Mg4Nb2Pd3Au3 (I4/mmm)
functional: HSE
remark: doubtful: the cell and its end members may not have kept one structure
mixing energy relative to Mg2NbPd3 and Mg2NbAu3 in the P4/mmm structure: 8.669 meV atom⁻¹